DFT results

Task: estimate the r2SCAN+rVV10 result for C20H14Cl2 (space group #14).
Answer: mean C Bader volume 10.0 Å³, mean H Bader volume 6.6 Å³ and mean Cl Bader volume 31.9 Å³